- clean (110) surface of tungsten in comparison with amorphous SiO$_{2}$ bearing 4.1 OH per square nanometer, initial uptake of WCl5 after the inhibitor aniline (100 Pa; a layer with a one-molecule gap in each cell wherever it stays), precursor pressure at the surface 10 Pa: transition-state theory on rev-vdW-DF2//r2SCAN+rVV10 (no better than guessing on published processes) (remark: this method missed its lab check on sticking probabilities; first steps on ideal surfaces, not a film's selectivity; one patch of a glass that a learned potential made; the slab has a lower form; this approach missed its lab check on selectivity; uptake on W(110) may be too high) log10 of the uptake rate ratio of W(110) to SiO$_{2}$ at 250 °C 1.3, log10 of the uptake rate ratio of W(110) to SiO$_{2}$ at 400 °C 2.0, log10 of the uptake rate ratio of W(110) to SiO$_{2}$ at 550 °C 2.3